DFT results

[DD-PBE0 on HSE06 geometries] wurtzite GaN (P63mc), (B_Ga–As_N) defect complex, charge +1, spin 1/2, about Cs symmetry, nucleus: Ga with 3 N at 1.92 to 1.93 Å and 1 As at 2.31 Å, 2.31 Å from the atom with the most spin (remark: the isotropic part lacks core polarization): isotropic hf interaction constant a of ⁶⁹Ga = -38.1 MHz, ⁶⁹Ga anisotropic hyperfine parameter b (A∥ = a + 2b) = 4.70 MHz